Calculated properties

polar orthorhombic (Pca21) ZrO2 with La on 3.12% of the cation sites, Ga on 3.12% of the cation sites and compensating vacancies on 1.56% of the O sites, stress-free, one quasi-random Zr30LaGaO63 cell, uniform polarization reversal through the tetragonal structure | DFT (r2SCAN) (remark: not checked against measurements) | switching barrier: 22.5 meV per formula unit | energy of the reversed state relative to the start, with the dopants left in place: 16.6 meV per formula unit | spontaneous polarization (half the charge switched along c): 45.3 μC/cm²
bare ($\bar{1}$11) surface of monoclinic ZrO$_{2}$, F atom (in F3Si; bonded to Si; one of 2 alike) of reacted SiF4 (split into F3Si (on O and Zr) and F (on Zr)), coverage 0.75 per nm² | r2SCAN on r2SCAN+rVV10 geometries (remark: other products may be lower) | Bader charge of F (ground state): -0.82 e | Bader charge of F (with the core hole, counting its charge): 0.01 e | adsorbate's gain of Bader electrons with the core hole (which overstates the charge transfer): 0.16 | range of the initial-state F 1s shifts over the like atoms (highest less lowest): 0.12 eV
He + Sb system (two neutral atoms in free space), lowest electronic state found | scalar-relativistic r2SCAN | highest occupied orbital energy (1.4 Å apart): -4.60 eV | highest occupied orbital energy (1.5 Å apart): -4.54 eV | highest occupied orbital energy (1.6 Å apart): -4.49 eV | highest occupied orbital energy (1.8 Å apart): -4.45 eV | highest occupied orbital energy (2 Å apart): -4.52 eV | highest occupied orbital energy (2.2 Å apart): -4.97 eV
tetragonal (P42/nmc) HfO2 with Y on 6.25% of the cation sites and compensating vacancies on 1.56% of the O sites, clamped to the polar phase's (001) plane at -1% biaxial strain, in its own lowest orientation, one quasi-random Hf30Y2O63 cell | r2SCAN+rVV10 (remark: not checked against measurements) | mean optical permittivity: 4.71
surface step NH$_{3}$* + Cl* → NH$_{2}$* + HCl* on the (111) face of copper | harmonic transition-state theory on r2SCAN+rVV10//rev-vdW-DF2 (remark: the same calculation in rev-vdW-DF2 missed its lab check on barriers) | log10 of the forward rate constant in s⁻¹ (200 °C, per site at unit coverages): -5.1 | log10 of the forward rate constant in s⁻¹ (300 °C, per site at unit coverages): -1.9 | log10 of the forward rate constant in s⁻¹ (400 °C, per site at unit coverages): 0.3 | log10 of the backward rate constant in s⁻¹ (300 °C, per site at unit coverages): 12.5
P21/c HfO$_{2}$ with 3.12% of the cations replaced by Mg, charge-balanced by O vacancies at 1.56% site concentration, stress-free, one quasi-random Hf31MgO63 cell | DFT (r2SCAN) (remark: not checked against measurements) | energy relative to the polar Pca21 phase: -62.0 meV per formula unit
substitutional Ga on the W site in freestanding 2H-WSe$_{2}$ monolayer | hybrid DFT (HSE06) (remark: a charge is only barely stable) | most stable charge with Fermi level in mid gap: 0.00 e | highest stable charge: 1 e | lowest stable charge: -2 e
N interstitial at the (101)[010] symmetric tilt GB of θ-CuAl$_{2}$, 1.08 solute atoms per nm² | RPBE (remark: not checked against measurements; a lower structure of the clean boundary exists) | segregation energy from the same sort of site in bulk CuAl2 (negative if bound) (most stable site): -0.47 eV
gas-phase dissociative electron attachment e⁻ + AlMe2Br → AlMeBr⁻ + CH3 | r2SCAN-D4//ωB97X-D3(BJ) (remark: not checked against measurements) | thermochemical threshold energy at 0 K: 1.81 eV
gaseous SiF3(OtBu), name: (tert-butoxy)trifluorosilane | ωB97M-V//ωB97X-D3(BJ) | C 2p share of the extra electron's orbital in the fragmented anion: 71 % | H 1s share of the extra electron's orbital in the fragmented anion: 26 % | root-mean-square radius of the extra electron's orbital in the fragmented anion: 1.6 Å
self-trapped-hole peroxide state (q = +2) in low-density amorphous InGaZnO$_{4}$ (ρ = 4.75 g/cm³), charge +2, as a peroxide ion, with O bonded to Zn at 1.99 Å, Zn at 2.04 Å, and O bonded to Zn at 2.07 Å, In at 2.13 Å | DFT (r2SCAN) (remark: a learned potential made the glass; the holes would rather be in the valence band) | O-O bond length: 1.485 Å | highest harmonic wavenumber of the defect's atoms, with the host held: 857 cm-1 | mean Bader charge of that O: -0.68 e
O$_{2}$_ad → 2 O_ad on Rh(111) with a preadsorbed O layer of 6.0 atoms nm⁻², 1.01 nm² cell | harmonic transition-state theory on optB88-vdW//rev-vdW-DF2 (remark: the same calculation in rev-vdW-DF2 missed its lab check on clean surfaces' barriers) | log10 of the forward rate constant in s⁻¹ (200 °C): 9.0 | log10 of the forward rate constant in s⁻¹ (300 °C): 9.7 | log10 of the forward rate constant in s⁻¹ (400 °C): 10.2 | log10 of the backward rate constant in s⁻¹ (300 °C, per site at unit coverages): -6.9